First-principles data

Bi<sub>2</sub>O<sub>2</sub>S (bismuth oxysulfide) in Amm2 / hybrid DFT (HSE06) / computed band gap: 1.97 eV